According to r2SCAN, a (011) slab of MnP-type ruthenium monophosphide (remark: on (011), next to Ru) has a final-state energy for H$_{2}$ dissociation onto adjacent sites (r2SCAN) of 0.11 eV.

At the r2SCAN level, tetragonal YZrN$_{2}$ in P4/nmm, tetragonal shows a crystallographic density D$_{x}$ of 6.53 g/cm^3, a cohesive energy of 6.78 eV per atom and a N(E$_{F}$) of 0.225 per eV per atom.